Ca2V2O7 (C2/m), (110) surface, 11.2 Å film by r²SCAN+D3(BJ)-ATM -> surface energy γ 0.70 J/m²
Co3FeNi3 (R3m), (11-20) facet, 3.7 Å film by optPBE-vdW -> work function φ 4.67 eV
Cd4MnSe4Te (I-4), neutral Te-on-Se antisite, 30-atom cell by HSE06 hybrid DFT -> computed widest gap in the density of states around EF 1.456 eV, computed HOMO-LUMO energy gap ΔEHL 1.456 eV, total magnetic moment per cell 15 Bohr magnetons, maximum spin magnetic moment on a single atom 4.558 Bohr magnetons
Bi3AsSe3 (P21/m), (010) surface, 6.3 Å film by r²SCAN+D4 (remark: doubtful: it includes the strain energy of another functional's geometry) -> surface energy γ 0.62 J/m²
Pt2Pd2Sn, (100) film, about 9 Å thick ({100} on the underlying tetragonal axes), with Ni for the outermost Pd by r2SCAN meta-GGA -> average DOS within approximately ±0.2 eV of the Fermi level 0.634 states/eV per atom, spin polarization near EF -30.61 %, maximum spin magnetic moment on a single atom 1.096 Bohr magnetons
CaWO4 (I41/amd), Nb substituting for W, 1 in 6 by r2SCAN meta-GGA -> total magnetic moment per cell 1 Bohr magnetons, maximum spin magnetic moment on a single atom 0.220 Bohr magnetons
Ba2BrInO3 (P4/nmm), (100) facet, 6.4 Å film by N12-SX -> EA 2.57 eV
tetragonal scheelite bismuth vanadate, S dopant on an O site, 3.12% S by DFT-LDA -> computed widest gap in the density of states around EF 1.703 eV, computed HOMO-LUMO energy gap ΔEHL 1.703 eV
Sc6Zr2Ag (P-62m), (10-10) surface, 21.8 Å film by r2SCAN meta-GGA -> work function φ 3.63 eV
Li2PdBr6 (P-31m), sheet, 2 layers by HSEsol -> ionization energy 7.85 eV
ordered Hg0.5Zn0.5Se0.5Te0.5 (P3m1), neutral missing Zn atom (next to 3 Se and 1 Te), 32-atom cell, from the pure elements by mBEEF (remark: doubtful: it includes the strain energy of another functional's geometry) -> formation energy 2.30 eV
Au2HoSi2 (I4/mmm), (100) facet, 4.2 Å film by DFT (PBEsol) -> magnetic moment per atom 0.72 Bohr magnetons per atom
dinickel germanide (P63/mmc), Cr dopant on a Ge site, 16.7% Cr by MS-PBEl -> average DOS within approximately ±0.4 eV of the Fermi level 0.646 states/eV per atom, spin polarization near EF 11.47 %, total magnetic moment per cell 3.608 Bohr magnetons, maximum spin magnetic moment on a single atom 2.933 Bohr magnetons
AgY4 (I4/mmm), (101) facet, 3.5 Å film by DFT (PBEsol) -> surface energy γ 1.17 J/m²
ordered Pt2Ge0.5Si0.5 (P4/mmm), neutral missing Si atom, 24-atom cell, from the pure elements by PET-MAD-S 1.6 (machine-learned potential) -> formation energy 3.20 eV
Cu3SbTe4 (Pmn21) by PET-MAD-S 1.6 (machine-learned potential) -> bulk modulus B0 50 GPa